{"compound": "ZnSiO3", "space_group": "R3m", "system": "N(O) defect (site 1 of 3), x_N = 16.7%", "method": "SCAN", "computed E_LUMO − E_HOMO [eV]": 0.555}